{"formula": "wet chemical oxidation of the Ga-P bond in GaP (cluster model Ga(OH)₂(H₂O)-PH₂) by aqueous H₂O₂", "case": "no further explicit waters, etchant at 1 mol/L, multistep oxidation", "xc": "ωB97M-V/C-PCM//B3LYP-D4", "remark": "this method missed its lab check; probably too high, as this functional overestimates saddles with a long O-O bond; includes the metal's uptake of water; the metal may hold too few waters", "Gibbs energy of the third transition state relative to the separated reactants (P-O forming, Ga-P breaking, O-O breaking and H transfer, 25 °C) [kJ/mol]": 89.3}
{"formula": "aqueous Si(OH)₃-CH₂SiH₃ + HF reaction (Si-C cleavage, SiC or SiCO cluster model)", "case": "6 further explicit waters, etchant at 1 mol/L, dissociative path", "xc": "r²SCAN-D4/SMD//B3LYP-D4", "remark": "this method missed its lab check; no saddle was found, so a constrained structure stands in for it", "Gibbs free energy of the third transition state (Si–F bond formation with 2 H transfers) relative to the separated reactants at 25 °C [kJ/mol]": 132.6}